Formula, System, Theory, Remark, Change in formation energy at a hydrostatic volume change of -1.5% (charge 0) [meV], Change in formation energy at a hydrostatic volume change of +1.5% (charge 0) [meV], Change in formation energy at -2% biaxial strain in the (001) plane (charge 0) [meV], Change in formation energy at +2% biaxial strain in the (001) plane (charge 0) [meV], Change in formation energy at -1% strain under uniaxial stress along [100] in the most favourable orientation (charge 0) [meV], Change in formation energy at +1% strain under uniaxial stress along [100] in the most favourable orientation (charge 0) [meV]
4H-carborundum, "Be on the C site, in its lowest form at each charge", hybrid DFT (HSE06), the same atoms are lower as another defect; the spin is unsure; not checked against measurements, 200, -199, 256, -320, 50, -64